{"compound": "Y3Co2Ga9", "space_group": "Immm", "method": "r2SCAN", "mean Bader basin volume (Y) [Å³]": 15.4, "mean Bader basin volume (Co) [Å³]": 14.8, "mean Bader basin volume (Ga) [Å³]": 18.2}